{"formula": "α-cristobalite SiO2(101) at a coverage of 4.9 NH2 nm⁻²", "case": "band of the symmetric N-H stretch of hydrogen-bonded NH2 bonded to Si (one mode per cell) at the reacting site after the step N-H* + Hf(NEtMe)4 → N-Hf(NEtMe)3* + HNEtMe, in-plane cell area of 1.6 nm²", "xc": "GGA-PBEsol", "remark": "such values missed their lab check in r2SCAN+rVV10; one of several forms of this termination; the product may have lower forms", "harmonic frequency [cm⁻¹]": 3260}